{"compound": "MgNb2O4", "space_group": "P63/mmc", "method": "DFT (r2SCAN)", "total (electronic + ionic) dielectric constant": 10.8}